When a surface Ga atom (bonded to 2 O and 3 F; 1.2 Å below the surface's top heavy atom; one of 4 alike) of fluorinated β-Ga2O3(010), with 2.9 terminal F and 8.7 bridging F per nm² is calculated with r²SCAN+rVV10 (remark: the surface is metastable, as it has a lower form), the shortest Ga–O bond length is 1.85 Å, the maximum bond distance r$_{max}$(Ga–O) is 1.87 Å, the shortest Ga–F bond length is 1.93 Å and the maximum bond distance r$_{max}$(Ga–F) is 1.98 Å.
When a surface Ga atom (bonded to 3 O, and to Cl of the adsorbate; 1.1 Å below the adsorbate-free surface's top heavy atom) beside reacted SiH2Cl2 (split into ClH2Si (on O) and Cl (on Ga)) on OH-terminated amorphous InGaZnO$_4$ (6.9 OH nm⁻²) (surface coverage 0.86 nm⁻²) is calculated with r²SCAN+rVV10 (remark: one small patch, and a learned potential made the glass; the surface is metastable, as it has a lower form; other products may be lower), the shortest Ga–O bond length is 1.83 Å, the maximum bond distance r$_{max}$(Ga–O) is 1.91 Å and the distance from surface Ga to the bonded Cl atom of the adsorbate is 2.17 Å.